DFT results

1. Si(001)-2×1 surface without adsorbates, band of the bend of SiH bonded to two Cl and Ge (the higher in wavenumber of 2 such; one mode per cell) at the reacting site after the step SiH2Cl2(g) → SiHCl2* + H* (at neighbouring atoms of two dimers in one row (bare Ge and bare Ge)), 2.4 nm² cell: PBEsol (remark: not checked against measurements; the product may have lower forms) IR intensity per cell with the field normal to the surface 7.7 km/mol
2. H-covered Ge(110), reaction PH3(g) + H* → PH2* + H2(g) (exchange with a surface group; the two bonds swap partners) at a surface Ge atom, 1.36 nm² cell: HSE06-D3(BJ)//r2SCAN+rVV10 (remark: not checked against measurements) activation energy from the adsorbed state 2.13 eV, relative energy of the transition state (zero = separated reactants) 1.92 eV, reverse reaction barrier relative to the adsorbed product state 2.35 eV, effective energy barrier including the desorption step (largest climb from any state to any later state) 2.13 eV
3. N₂H₄ on amorphous SiO₂ with 4.1 OH/nm², coverage 0.69 per nm², intact: ωB97M-V//r2SCAN+rVV10 (remark: the same calculation in r2SCAN+rVV10 missed its lab check; one small patch, and a learned potential made the glass; the surface is metastable, as it has a lower form) electronic adsorption energy ΔE_ads, exothermic negative -1.02 eV
4. N_O defect in a-In-Ga-Zn-O with a cation ratio of In:Ga:Zn = 1:1:2, at an O site originally bonded to Zn at 1.94 Å, Zn at 2.00 Å, In at 2.12 Å, Ga at 2.14 Å: HISS (remark: a learned potential made the glass; not checked against measurements, and a related check on crystals missed; a single hole may be bound too weakly; one site in one model) donor ionization energy (+1/0) 1.80 eV, Ec − ε(0/−1) 1.69 eV, ε(+1/0) − Ev 1.67 eV, acceptor ionization energy (0/−1) 1.78 eV
5. gas-phase ligand-exchange reaction TiBr₄ + SiH(CH₃)₃ → TiHBr₃ + SiBr(CH₃)₃: ωB97X-D3(BJ) Ti–Br interatomic distance for the bond that reacts in the first reactant 2.30 angstrom, Mayer bond order of the reacting Ti-Br bond in the first reactant 1.24, first reactant's Hirshfeld charge on titanium 0.30 e, Si–H bond length (reacting bond, second reactant) 1.49 angstrom, Mayer bond order of the second reactant's reacting silicon–hydrogen bond 0.94, Hirshfeld (stockholder) charge of silicon in the second reactant 0.36 e
6. hydrogenated amorphous silicon carbonitride (SiCN:H) with 39% H (modelled as Si36N22C28H54), reaction Si-N + H2O → Si-OH + H-N of one molecule with one Si-N bond, at one 1.77 Å bond picked as typical, with the attacked Si bonded to 1 N and 3 C, and the leaving N to 3 Si at angles of 113° and 119° to the bond: rev-vdW-DF2 on r2SCAN+rVV10 geometries (remark: barely checked against measurements; the glass is a bond-switching model; probably about 0.2 eV too low, to judge by coupled cluster on molecules) transition state energy ETS (referenced to the free gas and pristine glass) 1.57 eV, energy barrier relative to the most stable pre-reaction complex at the bond 2.00 eV
7. amorphous Ga-Zn-O with Ga:Zn = 2:1, O vacancy holding one H (charge 0; as H on metal; the missing O was bonded to 3 Ga; nearest metals Ga at 1.6 Å, Ga at 2.1 Å, Ga at 2.1 Å, Zn at 3.4 Å and Ga at 3.5 Å): HSE06 (remark: not checked against measurements; a learned potential made the glass) energy relative to the average of the states with one more and one fewer electron (positive means this form is never stable) 0.74 eV
8. rutile TiO2 with 1 Al for Ti and 1 Ta for Ti in 8 formula units, lowest arrangement found, (110) film clamped to the lattice of RuO2, space group Cm, the ideal rutile cell's axes a ≤ b: r2SCAN+rVV10 (remark: not checked against measurements; for one orientation of the dopants; undoped rutile TiO2 comes out much too soft; includes local shifts around the defects) mean Ti polar displacement ⟨ua⟩ 0.044 angstrom, average Ti polar off-centering along b 0.044 angstrom, site-averaged Ti polar displacement δc 0.068 angstrom
9. Al₄Ca [I4/mmm], (110) top surface, current along [1-10], single crystal with fully diffuse surfaces: r2SCAN + a Boltzmann size-effect model (remark: not checked against measurements; its bulk resistivity comes from a calculation that missed its lab check) film resistivity ρ at t = 5 nm, T = 295 K 35.7 micro-ohm cm, film resistivity ρ at t = 10 nm, T = 295 K 26.7 micro-ohm cm, film resistivity ρ at t = 20 nm, T = 295 K 22.1 micro-ohm cm
10. amorphous Ga-Zn oxide (Ga:Zn = 1:5), O vacancy (charge +1; the missing O was bonded to 4 Zn; nearest metals Zn at 1.6 Å, Zn at 2.1 Å, Zn at 2.7 Å, Zn at 2.7 Å and Ga at 3.2 Å): r2SCAN (remark: not checked against measurements; a learned potential made the glass; this form is never the stable one in HSE06) overall ESR hyperfine broadening from In, Ga and H nuclei (standard deviation σ) 1.3 mT, rms EPR linewidth ΔB_rms (whole pattern, In, Ga and H hyperfine structure, top-contributing nucleus left out) 0.6 mT, spin-density participation ratio normalised to a cell of about 150 atoms 0.061
11. pristine W(100), one impact of a neutral 25 eV He atom, incident along the normal, on a line that passes 1.29 Å from W at the top and 1.64 Å from W at the top, slab at 0 K, at the moment of the greatest force on the projectile: r2SCAN+rVV10 on r2SCAN geometries (remark: not checked against measurements; one trajectory, not a mean) potential energy referenced to the undisturbed surface and a distant projectile 18.15 eV
12. monoclinic HfO₂ [P2₁/c], nearest-neighbor Hᵢ–Al(Hf) pair, charge -1, spin 1/2, about C1 symmetry, nucleus: Hf with 7 O at 2.05 to 2.36 Å and 1 H at 2.56 Å, with the most spin: r2SCAN on HSE06 geometries (remark: this charge is never the stable one) integrated spin magnetization in the atom's Voronoi volume 0.260 electrons
13. (3 NH₂ + 1 NH₃) per 4 top Al atoms on AlN(0001), reaction NH2* + BuPO3H2 → O2P(OH)Bu* + NH3 (BuPO3H2 = butylphosphonic acid), 1.00 nm² cell: ωB97M-V//r2SCAN+rVV10 (remark: not checked against measurements; the polar slab has an unscreened field) ΔE, separated reactants → separated products -1.17 eV
14. the gas-phase dissociative ionization e⁻ + Ir(allyl)(CO) → Ir(allyl)⁺ + CO + 2 e⁻: ωB97M-V//ωB97X-D3(BJ) (remark: not checked against measurements) thermochemical reaction threshold ΔE(0 K) 9.30 eV
15. first intermediate in the aqueous oxidation of the Ge-S bond of GeH2(OH)-SGeH3 (a cluster model of GeS2) by H2O2, 3 further explicit waters, etchant at 1 mol/L, multistep oxidation; at this point: with the bond whole after the oxidant has split: ωB97M-V/SMD//B3LYP-D4 WBI(Ge–S_leaving) 0.66, IAO charge on the central Ge atom 0.92 e, IAO charge q(S) of the leaving atom 0.37 e
16. the gas-phase ion-pair formation e⁻ + BH2(iPr) → BH2⁻ + iPr⁺ + e⁻: B2GP-PLYP-D3(BJ)//ωB97X-D3(BJ) (remark: not checked against measurements; a ground state's spin is unsure) thermochemical reaction threshold ΔE(0 K) 11.25 eV